First-principles data

## Ca3AlN3 (P4/mmm)
rSCAN results
remark: doubtful: it includes the strain energy of another functional's geometry
formation energy: -0.97 eV per atom